formula; space group; functional; average Cu-site bond length (6 nearest neighbors) [Å]
Cu4Ga4SeSTe6; No. 6; PBEsol; 2.716
Cu2SiSe3; No. 14; HSE06; 2.596